Relaxed structures from a DFT study of Ca on B's site at the coherent twin boundary on (111) in BP (F-43m); a rotation twin

They can include metastable forms, forms that only their symmetry keeps from distorting, and reference structures, such as a clean host or a free molecule. Many lattices were held, and may come from another functional. Learned potentials proposed many of the starting structures, and made any amorphous part.

A periodic cell with the fault and a point defect at one site (167 B, 1 Ca and 168 P atoms, charge -1), relaxed in r2SCAN:
336
Lattice="9.6139 -5.5506 0 0 11.1011 0 0 0 36.678" pbc="T T T"
P 4.808 -2.776 1.929
P 8.012 -2.776 1.931
P 0 -0.001 1.93
P 3.205 -0.001 1.93
P 6.409 0 1.93
P 1.602 2.775 1.93
P 4.806 2.775 1.929
P 8.012 2.775 1.93
P 0 5.55 1.93
P 3.205 5.55 1.93
P 6.41 5.55 1.93
P 1.603 8.326 1.93
B 6.41 -3.7 2.582
B 1.603 -0.925 2.582
B 4.807 -0.925 2.581
B 8.012 -0.925 2.581
B 0 1.85 2.583
B 3.205 1.85 2.582
B 6.409 1.851 2.58
B 1.602 4.626 2.581
B 4.807 4.626 2.581
B 8.012 4.626 2.582
B 0 7.401 2.581
B 3.206 7.402 2.58
P 6.41 -3.698 4.542
P 1.603 -0.923 4.541
P 4.807 -0.923 4.539
P 8.012 -0.922 4.54
P 0 1.853 4.542
P 3.204 1.853 4.541
P 6.408 1.853 4.539
P 1.602 4.629 4.54
P 4.807 4.628 4.54
P 8.012 4.628 4.542
P 0 7.404 4.541
P 3.206 7.404 4.539
B 8.012 -4.623 5.194
B 3.205 -1.847 5.193
B 6.41 -1.846 5.191
B 1.602 0.928 5.194
B 4.807 0.927 5.191
B 8.01 0.93 5.19
B 0 3.704 5.192
B 3.205 3.705 5.191
B 6.409 3.704 5.192
B 1.605 6.48 5.189
B 4.807 6.478 5.191
B 0 9.255 5.194
P 6.41 -1.844 7.148
P 4.807 0.929 7.149
P 8.009 0.934 7.146
P 3.204 3.706 7.148
P 1.605 6.485 7.146
P 4.807 6.48 7.149
P 8.011 -4.62 7.153
P 3.207 -1.845 7.151
P 1.603 0.93 7.153
P 0 3.709 7.151
P 6.407 3.705 7.151
P 0 9.257 7.153
B 4.811 -2.772 7.8
B 8.01 -2.769 7.801
B 0 0.006 7.809
B 3.207 0.005 7.804
B 6.41 0.006 7.805
B 1.605 2.782 7.801
B 4.802 2.778 7.799
B 8.01 2.783 7.803
B 0 5.57 7.791
B 3.205 5.557 7.805
B 6.407 5.556 7.804
B 1.604 8.333 7.804
P 4.814 -2.771 9.78
P 8.014 -2.761 9.783
P 0 0.007 9.795
P 3.208 0.005 9.788
P 6.409 0.009 9.791
P 1.601 2.79 9.783
P 4.799 2.779 9.779
P 8.007 2.786 9.787
P 0 5.581 9.766
P 3.205 5.56 9.791
P 6.406 5.556 9.788
P 1.607 8.337 9.787
B 8.009 -4.617 10.446
B 3.22 -1.85 10.434
B 6.411 -1.842 10.445
B 1.605 0.934 10.446
B 4.805 0.932 10.449
B 8.01 0.94 10.443
B 0 3.745 10.394
B 3.203 3.708 10.445
B 6.391 3.7 10.431
B 1.604 6.491 10.443
B 4.808 6.483 10.449
B 0 9.256 10.451
P 0 3.74 12.339
P 3.218 -1.85 12.386
P 6.408 -1.838 12.408
P 1.609 0.92 12.407
P 4.805 0.93 12.414
P 8.007 0.941 12.406
P 3.206 3.712 12.408
P 6.393 3.699 12.381
P 1.608 6.491 12.407
P 4.808 6.482 12.415
P 8.005 6.47 12.407
P 0 9.256 12.412
B 1.632 -0.943 13.039
B 8.001 -0.902 13.049
B 0 1.873 12.953
B 7.979 4.604 13.03
B 6.412 -3.692 13.064
B 4.808 -0.92 13.068
B 3.202 1.859 13.065
B 6.402 1.859 13.067
B 1.614 4.648 13.05
B 4.806 4.631 13.067
B 0 7.407 13.069
B 3.211 7.411 13.068
P 0.002 2.762 14.663
P 4.834 -0.918 15.042
P 7.978 -0.856 15.037
P 3.207 1.844 15.032
P 6.388 1.845 15.043
P 7.881 4.522 14.964
P 4.78 4.634 15.042
P 1.638 4.691 15.039
P 0.001 7.411 15.04
P 3.224 7.4 15.044
P 6.409 7.396 15.031
P 1.716 10.096 14.979
B 4.815 -2.768 15.691
B 7.957 -2.693 15.689
B 3.239 -0.022 15.68
B 6.389 0.03 15.695
B 7.986 2.739 15.69
B 4.8 2.784 15.691
B 1.659 2.851 15.691
B 6.376 5.527 15.678
B 0.002 5.573 15.698
B 3.224 5.583 15.695
B 1.626 8.3 15.691
Ca 9.574 -4.899 15.887
P 8.02 -2.787 17.665
P 3.209 -0.02 17.66
P 6.407 -0.014 17.663
P 8.008 2.746 17.664
P 1.598 2.761 17.665
P 4.809 2.757 17.66
P 0.002 5.548 17.663
P 3.21 5.537 17.663
P 6.41 5.529 17.659
P 1.608 8.298 17.664
P 4.808 8.308 17.661
P 0.006 10.997 18.218
B 6.405 -1.87 18.321
B 4.806 0.907 18.327
B 8.007 0.904 18.329
B 0.002 3.695 18.321
B 3.212 3.68 18.321
B 6.412 3.681 18.322
B 1.611 6.455 18.329
B 4.812 6.458 18.326
B 3.205 9.232 18.322
B 1.64 0.914 18.393
B 7.981 6.464 18.392
B 0.002 9.116 18.417
P 6.409 -1.871 20.294
P 1.639 0.924 20.331
P 4.808 0.91 20.296
P 8.013 0.902 20.299
P 0.002 3.683 20.289
P 3.209 3.68 20.294
P 6.41 3.68 20.289
P 1.604 6.452 20.299
P 4.81 6.46 20.295
P 7.98 6.474 20.329
P 0.001 9.165 20.349
P 3.208 9.23 20.289
B 4.808 -0.942 20.944
B 8.011 -0.947 20.946
B 0.002 1.835 20.949
B 6.412 1.83 20.947
B 1.607 4.604 20.946
B 4.809 4.608 20.944
B 3.206 7.38 20.946
B 3.226 1.842 20.986
B 8.01 4.598 20.953
B 0.002 7.342 21.003
B 6.392 7.392 20.985
B 1.607 10.148 20.953
P 4.808 -0.943 22.909
P 8.013 -0.947 22.911
P 0.002 1.833 22.91
P 3.219 1.839 22.93
P 6.412 1.832 22.91
P 1.604 4.604 22.911
P 4.81 4.607 22.909
P 8.011 4.604 22.912
P 0.002 7.36 22.94
P 3.206 7.383 22.91
P 6.399 7.389 22.929
P 1.606 10.154 22.911
B 8.011 -2.794 23.568
B 3.208 -0.018 23.568
B 6.411 -0.019 23.563
B 1.606 2.757 23.568
B 4.816 2.761 23.577
B 8.013 2.752 23.57
B 0.002 5.519 23.583
B 3.206 5.532 23.563
B 6.409 5.533 23.568
B 1.604 8.303 23.57
B 4.801 8.311 23.576
B 0.002 11.082 23.561
P 8.013 -2.791 25.526
P 3.207 -0.017 25.525
P 6.411 -0.017 25.522
P 1.604 2.759 25.526
P 4.813 2.762 25.53
P 8.012 2.758 25.527
P 0.001 5.526 25.533
P 3.206 5.534 25.522
P 6.41 5.534 25.525
P 1.605 8.308 25.526
P 4.804 8.312 25.529
P 0.001 11.084 25.521
B 6.409 -1.866 26.179
B 1.604 0.909 26.178
B 4.809 0.91 26.18
B 8.013 0.907 26.181
B 0.001 3.68 26.187
B 3.207 3.685 26.179
B 6.413 3.686 26.185
B 1.604 6.458 26.18
B 4.807 6.461 26.179
B 8.013 6.46 26.178
B 0.001 9.235 26.178
B 3.204 9.236 26.184
P 6.41 -1.863 28.161
P 1.603 0.912 28.161
P 4.808 0.912 28.162
P 8.012 0.912 28.162
P 0.001 3.685 28.165
P 3.205 3.688 28.162
P 6.411 3.688 28.164
P 1.604 6.462 28.162
P 4.807 6.463 28.162
P 8.012 6.462 28.161
P 0.001 9.238 28.161
P 3.205 9.238 28.164
B 8.012 -2.789 28.821
B 3.206 -0.012 28.82
B 6.41 -0.013 28.82
B 1.604 2.762 28.821
B 4.808 2.763 28.821
B 8.013 2.763 28.821
B 0.001 5.537 28.82
B 3.206 5.538 28.82
B 6.41 5.539 28.82
B 1.603 8.313 28.821
B 4.808 8.314 28.82
B 0.001 11.088 28.819
P 8.012 -2.786 30.776
P 3.205 -0.009 30.776
P 6.41 -0.01 30.776
P 1.603 2.765 30.776
P 4.807 2.766 30.776
P 8.013 2.765 30.776
P 0.001 5.541 30.776
P 3.205 5.541 30.776
P 6.41 5.541 30.776
P 1.603 8.316 30.776
P 4.808 8.316 30.776
P 0.001 11.091 30.775
B 4.808 -0.934 31.428
B 8.012 -0.934 31.428
B 0.001 1.841 31.427
B 3.205 1.841 31.429
B 6.41 1.841 31.428
B 1.603 4.616 31.428
B 4.808 4.617 31.428
B 8.012 4.617 31.428
B 0.001 7.392 31.429
B 3.205 7.392 31.428
B 6.41 7.392 31.429
B 1.603 10.167 31.428
P 4.807 -0.932 33.386
P 8.012 -0.932 33.386
P 0 1.844 33.386
P 3.205 1.844 33.387
P 6.41 1.844 33.386
P 1.602 4.619 33.386
P 4.807 4.619 33.386
P 8.012 4.619 33.386
P 0 7.394 33.386
P 3.205 7.394 33.386
P 6.41 7.394 33.387
P 1.603 10.17 33.386
B 6.41 -1.856 34.038
B 1.603 0.919 34.038
B 4.808 0.919 34.038
B 8.012 0.919 34.038
B 0 3.694 34.039
B 3.205 3.695 34.038
B 6.41 3.695 34.038
B 1.603 6.47 34.038
B 4.807 6.47 34.038
B 8.012 6.47 34.038
B 0.001 9.245 34.038
B 3.205 9.245 34.038
P 6.41 -1.854 35.997
P 1.602 0.922 35.997
P 4.807 0.922 35.997
P 8.012 0.922 35.997
P 0 3.697 35.997
P 3.205 3.697 35.997
P 6.409 3.697 35.997
P 1.603 6.472 35.997
P 4.807 6.472 35.997
P 8.012 6.472 35.997
P 0 9.248 35.997
P 3.205 9.248 35.997
B 8.012 -2.778 36.649
B 3.205 -0.003 36.649
B 6.41 -0.003 36.649
B 1.603 2.772 36.649
B 4.807 2.773 36.648
B 8.012 2.772 36.649
B 0 5.548 36.649
B 3.205 5.548 36.649
B 6.41 5.548 36.649
B 1.603 8.323 36.649
B 4.808 8.323 36.648
B 0 11.098 36.649

A periodic cell with the fault and a point defect at one site (167 B, 1 Ca and 168 P atoms, charge -1), relaxed in r2SCAN:
336
Lattice="9.6139 -5.5506 0 0 11.1011 0 0 0 36.678" pbc="T T T"
Ca 0.666 0.132 0.089
P 7.992 -2.774 1.941
P 3.188 0.01 1.943
P 6.396 -0.005 1.941
P 9.597 -0.004 1.939
P 1.586 2.767 1.947
P 4.801 2.782 1.942
P 7.984 2.763 1.945
P 6.384 5.547 1.945
P 3.189 5.554 1.941
P 1.576 8.325 1.937
P 4.789 8.323 1.939
P 9.508 5.529 2.412
B 4.789 -0.933 2.599
B 7.994 -0.929 2.606
B 6.39 1.841 2.607
B 9.592 1.847 2.599
B 3.195 1.856 2.6
B 1.582 4.625 2.599
B 4.785 4.629 2.606
B 3.183 7.404 2.601
B 6.392 7.398 2.6
B 9.582 -3.664 2.676
B 7.902 4.572 2.697
B 1.589 10.161 2.666
P 9.591 -3.661 4.612
P 4.786 -0.93 4.571
P 7.995 -0.925 4.574
P 3.186 1.85 4.568
P 6.385 1.845 4.577
P 9.593 1.847 4.567
P 1.581 4.625 4.571
P 4.784 4.622 4.576
P 7.939 4.592 4.626
P 3.186 7.402 4.571
P 6.388 7.399 4.567
P 1.609 10.159 4.602
B 6.392 -1.852 5.222
B 1.585 0.927 5.228
B 4.786 0.919 5.224
B 7.991 0.924 5.226
B 3.182 3.7 5.224
B 9.589 3.693 5.23
B 1.584 6.476 5.222
B 4.786 6.474 5.224
B 7.984 6.473 5.232
B 9.594 -1.829 5.263
B 6.358 3.68 5.276
B 3.2 9.241 5.256
P 6.391 -1.853 7.185
P 9.595 -1.837 7.206
P 1.586 0.924 7.187
P 4.786 0.921 7.188
P 7.993 0.924 7.188
P 3.184 3.697 7.188
P 6.372 3.687 7.213
P 9.594 3.695 7.188
P 1.584 6.475 7.186
P 4.789 6.473 7.186
P 7.989 6.474 7.189
P 3.197 9.242 7.201
B 7.994 -2.775 7.846
B 3.188 -0.005 7.846
B 6.391 -0.002 7.842
B 1.583 2.776 7.846
B 7.989 2.772 7.848
B 3.186 5.548 7.842
B 6.387 5.546 7.847
B 9.595 5.548 7.839
B 1.587 8.323 7.845
B 9.596 0.007 7.855
B 4.778 2.766 7.86
B 4.795 8.32 7.852
P 7.996 -2.776 9.828
P 3.19 -0.003 9.828
P 6.394 -0.002 9.826
P 9.599 0.003 9.833
P 1.587 2.774 9.828
P 4.786 2.77 9.835
P 7.996 2.772 9.829
P 3.19 5.548 9.826
P 6.393 5.548 9.829
P 9.599 5.549 9.824
P 1.588 8.323 9.828
P 4.795 8.322 9.831
B 6.396 -1.852 10.488
B 9.599 -1.85 10.486
B 1.587 0.923 10.485
B 4.792 0.921 10.49
B 7.996 0.924 10.489
B 3.188 3.699 10.49
B 6.392 3.697 10.487
B 9.599 3.699 10.485
B 1.589 6.474 10.489
B 4.792 6.473 10.489
B 7.997 6.474 10.485
B 3.191 9.248 10.486
P 6.398 -1.852 12.443
P 9.602 -1.852 12.442
P 1.59 0.923 12.441
P 4.795 0.922 12.444
P 7.999 0.923 12.443
P 3.192 3.699 12.444
P 6.397 3.698 12.442
P 9.602 3.699 12.441
P 1.592 6.474 12.443
P 4.795 6.473 12.443
P 8 6.474 12.441
P 3.193 9.249 12.442
B 9.603 -3.702 13.094
B 4.796 -0.928 13.096
B 8 -0.927 13.096
B 3.193 1.848 13.095
B 6.398 1.848 13.096
B 9.603 1.849 13.094
B 1.59 4.624 13.096
B 4.795 4.623 13.096
B 8 4.623 13.094
B 3.194 7.399 13.096
B 6.398 7.399 13.094
B 1.591 10.174 13.094
P 9.606 -3.702 15.052
P 4.799 -0.927 15.053
P 8.004 -0.927 15.053
P 3.196 1.848 15.053
P 6.401 1.848 15.053
P 9.606 1.848 15.053
P 1.594 4.624 15.053
P 4.799 4.623 15.053
P 8.004 4.623 15.052
P 3.197 7.399 15.053
P 6.401 7.399 15.052
P 1.594 10.174 15.052
B 8.004 -2.777 15.705
B 3.197 -0.002 15.705
B 6.402 -0.002 15.706
B 9.606 -0.002 15.706
B 1.595 2.773 15.705
B 4.799 2.773 15.706
B 8.004 2.773 15.705
B 3.197 5.549 15.706
B 6.402 5.549 15.705
B 9.606 5.549 15.705
B 1.595 8.324 15.705
B 4.8 8.324 15.706
P 8.007 -2.777 17.663
P 3.2 -0.002 17.664
P 6.405 -0.002 17.664
P 9.609 -0.001 17.664
P 1.598 2.774 17.664
P 4.802 2.774 17.664
P 8.007 2.774 17.664
P 3.2 5.549 17.664
P 6.405 5.549 17.663
P 9.609 5.549 17.663
P 1.598 8.324 17.664
P 4.803 8.324 17.664
B 6.405 -1.852 18.316
B 9.61 -1.852 18.316
B 1.598 0.923 18.316
B 4.803 0.923 18.316
B 8.007 0.924 18.316
B 3.2 3.699 18.316
B 6.405 3.699 18.316
B 9.61 3.699 18.316
B 1.598 6.474 18.316
B 4.803 6.474 18.316
B 8.008 6.474 18.315
B 3.201 9.249 18.316
P 6.408 -1.851 20.274
P 9.613 -1.851 20.274
P 1.601 0.924 20.274
P 4.806 0.924 20.274
P 8.01 0.924 20.274
P 3.203 3.699 20.275
P 6.408 3.699 20.275
P 9.613 3.699 20.274
P 1.601 6.475 20.274
P 4.806 6.475 20.274
P 8.01 6.475 20.274
P 3.203 9.25 20.275
B 4.806 -0.926 20.926
B 8.011 -0.926 20.926
B -0.001 1.849 20.926
B 3.204 1.849 20.926
B 6.408 1.849 20.926
B 1.601 4.625 20.926
B 4.806 4.625 20.926
B 8.011 4.625 20.926
B -0.001 7.4 20.926
B 3.204 7.4 20.926
B 6.408 7.4 20.925
B 1.601 10.175 20.926
P 6.411 -3.7 22.884
P 1.604 -0.925 22.885
P 4.809 -0.925 22.885
P 8.013 -0.925 22.885
P 0.002 1.85 22.885
P 3.207 1.85 22.885
P 6.411 1.85 22.885
P 1.604 4.625 22.885
P 4.809 4.625 22.885
P 8.014 4.625 22.885
P 0.002 7.4 22.884
P 3.206 7.401 22.885
B 4.809 -2.776 23.536
B 8.013 -2.776 23.536
B 0.002 0 23.537
B 3.207 0 23.537
B 6.411 0 23.537
B 1.605 2.775 23.536
B 4.809 2.775 23.537
B 8.015 2.775 23.535
B 0.002 5.55 23.536
B 3.207 5.55 23.537
B 6.412 5.551 23.536
B 1.604 8.325 23.536
P 4.812 -2.775 25.494
P 8.016 -2.776 25.493
P 0.005 0 25.495
P 3.209 0 25.495
P 6.414 0 25.495
P 1.608 2.775 25.494
P 4.813 2.776 25.495
P 8.018 2.775 25.493
P 0.004 5.55 25.494
P 3.209 5.551 25.494
P 6.415 5.552 25.493
P 1.607 8.326 25.494
B 8.017 -4.625 26.148
B 3.209 -1.851 26.145
B 6.414 -1.85 26.148
B 1.608 0.925 26.149
B 4.813 0.925 26.147
B 8.016 0.925 26.147
B 0.004 3.699 26.143
B 3.21 3.701 26.147
B 6.418 3.703 26.142
B 1.607 6.475 26.147
B 4.812 6.476 26.147
B 0.006 9.251 26.148
P 8.02 -4.624 28.132
P 3.211 -1.851 28.126
P 6.416 -1.85 28.131
P 1.61 0.925 28.133
P 4.817 0.927 28.13
P 8.02 0.924 28.13
P 0.007 3.697 28.123
P 3.215 3.702 28.13
P 6.424 3.705 28.121
P 1.61 6.474 28.13
P 4.814 6.477 28.131
P 0.009 9.251 28.132
B 4.811 -2.773 28.784
B 8.019 -2.774 28.787
B 0.008 0.001 28.791
B 3.214 -0.003 28.785
B 6.418 0 28.789
B 1.609 2.778 28.785
B 4.828 2.784 28.774
B 8.021 2.776 28.785
B 0.007 5.542 28.779
B 3.213 5.552 28.789
B 6.418 5.553 28.786
B 1.612 8.325 28.786
P 4.811 -2.772 30.74
P 8.019 -2.775 30.746
P 3.218 0.004 30.741
P 6.42 0.001 30.749
P 1.618 2.777 30.741
P 4.835 2.787 30.723
P 8.025 2.773 30.742
P 0.009 5.538 30.732
P 3.215 5.551 30.75
P 6.419 5.555 30.744
P 1.612 8.321 30.744
P 0.008 0.001 30.753
B 3.246 1.868 31.344
B 6.408 -3.692 31.389
B 1.613 -0.927 31.398
B 4.816 -0.924 31.399
B 8.021 -0.928 31.401
B 0.01 1.854 31.401
B 6.426 1.854 31.394
B 1.612 4.624 31.398
B 4.822 4.631 31.396
B 8.018 4.625 31.402
B 0.011 7.376 31.373
B 3.214 7.402 31.402
P 6.411 -3.695 33.347
P 3.243 1.869 33.294
P 0.008 7.375 33.324
P 9.611 -3.7 33.365
P 4.822 -0.923 33.363
P 8.019 -0.929 33.369
P 6.429 1.852 33.359
P 1.614 4.63 33.363
P 4.82 4.636 33.362
P 8.016 4.627 33.366
P 3.213 7.401 33.37
P 1.602 10.163 33.362
B 1.628 0.935 33.914
B 7.992 -4.613 34.008
B 6.416 -1.852 34.024
B 3.213 -1.846 34.017
B 4.837 0.926 34.003
B 8.024 0.918 34.021
B 9.608 3.647 33.966
B 0.011 3.7 34.023
B 3.221 3.721 34.006
B 6.416 3.701 34.024
B 1.611 6.475 34.021
B 4.818 6.484 34.025
P 2.4 1.402 35.621
P 9.559 3.454 35.884
P 7.937 -4.578 35.957
P 9.608 -1.851 35.992
P 3.201 -1.849 35.983
P 6.402 -1.834 35.999
P 4.893 0.932 35.991
P 8.011 0.889 35.999
P 6.415 3.708 35.996
P 3.241 3.764 35.997
P 1.63 6.456 35.997
P 4.808 6.49 36
B 4.808 -2.768 36.649
B 7.982 -2.759 36.641
B 3.318 0.004 36.641
B 7.969 2.712 36.649
B 0.013 5.549 36.647
B 6.397 5.562 36.648
B 1.594 8.285 36.63
B 6.444 -0.015 36.65
B 4.825 2.791 36.654
B 1.631 2.86 36.655
B 3.232 5.583 36.651

A periodic cell with the fault and a point defect at one site (167 B, 1 Ca and 168 P atoms, charge -1), relaxed in r2SCAN:
336
Lattice="9.6139 -5.5506 0 0 11.1011 0 0 0 36.678" pbc="T T T"
Ca 9.32 5.369 0.551
P 4.81 -2.767 1.934
P 8.01 -2.77 1.927
P 3.215 0.007 1.932
P 6.414 0.005 1.935
P 1.613 2.782 1.931
P 4.813 2.78 1.932
P 8.029 2.776 1.936
P 0.007 5.55 1.934
P 3.211 5.553 1.935
P 6.418 5.566 1.936
P 1.605 8.323 1.927
B 6.413 -3.69 2.6
B 4.813 -0.919 2.601
B 8.019 -0.919 2.596
B 3.21 1.855 2.598
B 6.414 1.858 2.595
B 1.61 4.629 2.601
B 4.816 4.627 2.595
B 0.01 7.4 2.6
B 3.213 7.405 2.596
B 1.678 -0.959 2.662
B 0.007 1.935 2.661
B 7.961 4.597 2.7
P 0.03 0.019 2.956
P 6.414 -3.691 4.571
P 1.661 -0.947 4.627
P 4.818 -0.924 4.573
P 8.021 -0.916 4.57
P 0.009 1.914 4.626
P 3.217 1.858 4.568
P 6.414 1.857 4.57
P 1.608 4.635 4.573
P 4.815 4.627 4.57
P 7.978 4.607 4.642
P 0.01 7.401 4.571
P 3.217 7.406 4.571
B 8.007 -4.607 5.248
B 6.421 -1.841 5.223
B 1.627 0.941 5.244
B 4.816 0.927 5.221
B 8.016 0.932 5.221
B 3.21 3.709 5.221
B 1.615 6.483 5.223
B 4.815 6.477 5.22
B 0.013 9.239 5.248
B 3.25 -1.866 5.273
B 0.008 3.749 5.273
B 6.384 3.687 5.273
P 8.014 -4.615 7.198
P 3.23 -1.856 7.211
P 6.419 -1.845 7.187
P 1.617 0.934 7.195
P 4.814 0.929 7.186
P 8.018 0.931 7.186
P 0.008 3.726 7.21
P 3.211 3.706 7.186
P 6.4 3.695 7.211
P 1.611 6.482 7.188
P 4.815 6.479 7.186
P 0.01 9.248 7.198
B 0.008 0.005 7.841
B 3.217 0.001 7.849
B 6.417 0.005 7.842
B 1.609 2.786 7.849
B 8.014 2.778 7.85
B 3.212 5.555 7.842
B 6.413 5.552 7.85
B 4.825 -2.776 7.859
B 8.021 -2.763 7.852
B 4.805 2.774 7.859
B 0.008 5.567 7.859
B 1.617 8.328 7.852
P 4.82 -2.775 9.835
P 8.018 -2.768 9.831
P 0.007 0.004 9.826
P 3.213 0.003 9.83
P 6.416 0.004 9.827
P 1.609 2.782 9.83
P 4.807 2.776 9.835
P 8.016 2.778 9.831
P 0.006 5.562 9.835
P 3.211 5.554 9.827
P 6.413 5.553 9.831
P 1.611 8.328 9.831
B 8.017 -4.621 10.486
B 3.214 -1.848 10.489
B 6.417 -1.845 10.491
B 1.609 0.929 10.486
B 4.813 0.927 10.491
B 8.016 0.93 10.491
B 0.006 3.708 10.489
B 3.209 3.705 10.491
B 6.412 3.702 10.488
B 1.61 6.48 10.491
B 4.813 6.477 10.491
B 0.006 9.254 10.486
P 8.017 -4.623 12.441
P 3.211 -1.848 12.443
P 6.415 -1.846 12.445
P 1.607 0.928 12.441
P 4.812 0.927 12.444
P 8.015 0.928 12.444
P 0.005 3.704 12.443
P 3.209 3.704 12.444
P 6.413 3.703 12.443
P 1.609 6.479 12.445
P 4.812 6.477 12.444
P 0.005 9.254 12.441
B 6.414 -3.698 13.095
B 1.607 -0.922 13.094
B 4.812 -0.923 13.097
B 8.016 -0.922 13.097
B 0.005 1.853 13.094
B 3.209 1.853 13.095
B 6.413 1.853 13.097
B 1.607 4.629 13.097
B 4.811 4.628 13.097
B 8.016 4.628 13.094
B 0.005 7.404 13.095
B 3.21 7.403 13.097
P 6.413 -3.699 15.052
P 1.605 -0.923 15.052
P 4.81 -0.924 15.054
P 8.015 -0.923 15.054
P 0.003 1.852 15.052
P 3.208 1.852 15.052
P 6.412 1.852 15.054
P 1.605 4.627 15.054
P 4.81 4.627 15.054
P 8.015 4.627 15.052
P 0.003 7.403 15.052
P 3.208 7.403 15.054
B 4.81 -2.774 15.705
B 8.014 -2.774 15.705
B 0.003 0.002 15.704
B 3.207 0.002 15.705
B 6.412 0.002 15.705
B 1.605 2.777 15.705
B 4.809 2.777 15.706
B 8.014 2.777 15.705
B 0.003 5.553 15.705
B 3.207 5.552 15.705
B 6.412 5.552 15.705
B 1.605 8.328 15.705
P 4.808 -2.775 17.663
P 8.013 -2.775 17.663
P 0.001 0.001 17.662
P 3.206 0.001 17.663
P 6.41 0.001 17.663
P 1.603 2.776 17.663
P 4.808 2.776 17.663
P 8.013 2.776 17.663
P 0.001 5.552 17.663
P 3.206 5.551 17.663
P 6.411 5.551 17.663
P 1.604 8.327 17.663
B 8.012 -4.625 18.315
B 3.205 -1.85 18.315
B 6.41 -1.85 18.315
B 1.603 0.926 18.315
B 4.808 0.926 18.315
B 8.012 0.926 18.315
B 0.001 3.701 18.315
B 3.205 3.701 18.315
B 6.41 3.701 18.315
B 1.603 6.476 18.315
B 4.808 6.476 18.315
B 0.001 9.252 18.315
P 8.011 -4.626 20.273
P 3.204 -1.85 20.273
P 6.409 -1.85 20.273
P 1.601 0.925 20.273
P 4.806 0.925 20.273
P 8.011 0.925 20.273
P -0.001 3.7 20.273
P 3.204 3.7 20.273
P 6.409 3.7 20.273
P 1.602 6.476 20.273
P 4.806 6.475 20.273
P -0.001 9.251 20.273
B 9.613 -3.701 20.925
B 1.601 -0.925 20.925
B 4.806 -0.926 20.924
B 8.01 -0.926 20.925
B 3.203 1.85 20.924
B 6.408 1.85 20.925
B 9.613 1.85 20.924
B 1.601 4.625 20.924
B 4.806 4.625 20.925
B 8.01 4.625 20.925
B 3.203 7.4 20.925
B 6.408 7.4 20.924
P 9.611 -3.702 22.883
P 4.804 -0.926 22.883
P 8.009 -0.926 22.883
P 3.202 1.849 22.882
P 6.407 1.849 22.883
P 9.611 1.849 22.882
P 1.6 4.624 22.883
P 4.804 4.624 22.883
P 8.009 4.625 22.883
P 3.202 7.4 22.883
P 6.406 7.4 22.882
P 1.599 10.175 22.883
B 8.008 -2.777 23.533
B 3.202 0 23.533
B 6.406 -0.001 23.534
B 9.611 -0.001 23.534
B 1.6 2.774 23.533
B 4.804 2.774 23.534
B 8.009 2.774 23.534
B 3.201 5.549 23.534
B 6.406 5.55 23.534
B 9.611 5.549 23.535
B 1.598 8.324 23.533
B 4.804 8.325 23.534
P 8.006 -2.778 25.49
P 3.2 -0.001 25.49
P 6.404 -0.002 25.491
P 9.609 -0.003 25.491
P 1.598 2.773 25.49
P 4.802 2.773 25.491
P 8.007 2.773 25.491
P 3.2 5.549 25.491
P 6.404 5.549 25.492
P 9.609 5.549 25.493
P 1.596 8.324 25.49
P 4.801 8.325 25.491
B 6.404 -1.852 26.143
B 9.609 -1.855 26.139
B 1.597 0.923 26.145
B 4.802 0.923 26.144
B 8.006 0.922 26.143
B 3.2 3.699 26.144
B 6.404 3.698 26.142
B 9.608 3.698 26.145
B 1.598 6.473 26.143
B 4.801 6.474 26.143
B 8.006 6.473 26.145
B 3.197 9.251 26.139
P 6.4 -1.852 28.126
P 9.608 -1.858 28.118
P 1.597 0.923 28.128
P 4.801 0.923 28.127
P 8.005 0.919 28.125
P 3.2 3.698 28.127
P 6.403 3.698 28.123
P 9.607 3.697 28.128
P 1.595 6.47 28.125
P 4.798 6.475 28.125
P 8.004 6.473 28.128
P 3.194 9.251 28.118
B 8.004 -2.777 28.78
B 3.199 -0.002 28.782
B 6.402 -0.003 28.785
B 9.608 -0.015 28.771
B 1.597 2.773 28.782
B 4.804 2.774 28.781
B 8.003 2.77 28.779
B 3.198 5.548 28.785
B 6.4 5.547 28.78
B 9.608 5.548 28.785
B 1.596 8.322 28.78
B 4.79 8.329 28.771
P 7.999 -2.778 30.737
P 3.199 0 30.739
P 6.402 -0.003 30.745
P 9.607 -0.021 30.721
P 1.599 2.772 30.739
P 4.804 2.775 30.738
P 8.004 2.766 30.735
P 3.197 5.547 30.745
P 9.608 5.548 30.744
P 6.396 5.551 30.735
P 1.593 8.318 30.737
P 4.785 8.332 30.722
B 9.608 -3.699 31.392
B 4.797 -0.925 31.394
B 8.004 -0.931 31.394
B 6.403 1.847 31.396
B 9.606 1.815 31.355
B 3.207 1.853 31.387
B 1.596 4.618 31.394
B 4.8 4.623 31.396
B 8 4.62 31.384
B 3.195 7.399 31.394
B 6.374 7.413 31.356
B 1.6 10.172 31.391
P 3.2 1.849 33.346
P 9.607 1.816 33.298
P 8.005 4.623 33.341
P 6.377 7.413 33.3
P 9.61 -3.701 33.352
P 4.799 -0.923 33.361
P 8.004 -0.929 33.361
P 6.403 1.847 33.362
P 1.599 4.619 33.361
P 4.801 4.623 33.362
P 3.197 7.398 33.361
P 1.6 10.174 33.351
B 7.965 -4.599 33.911
B -0.001 9.198 33.906
B 9.608 -1.853 34.017
B 6.398 -1.849 34.011
B 1.609 0.93 34.002
B 4.801 0.927 34.019
B 8.006 0.919 34.012
B 3.202 3.696 34.019
B 6.408 3.701 34.011
B 1.597 6.467 34.01
B 4.798 6.475 34.012
B 3.199 9.249 34.017
P 7.767 -4.445 35.798
P 0.034 8.939 35.791
P 1.68 0.971 35.949
P 3.207 -1.847 35.986
P 6.384 -1.812 35.99
P 4.822 0.932 35.992
P 7.992 0.896 35.991
P 0.003 3.702 35.986
P 3.218 3.711 35.992
P 6.418 3.706 35.978
P 1.622 6.435 35.99
P 4.773 6.474 35.992
B 4.805 -2.773 36.641
B 7.972 -2.714 36.623
B 3.233 0.016 36.633
B 6.395 0.008 36.639
B 8.012 2.728 36.616
B 1.63 2.793 36.633
B 4.814 2.78 36.64
B 0 5.548 36.641
B 3.204 5.535 36.639
B 6.37 5.575 36.616
B 1.636 8.262 36.622
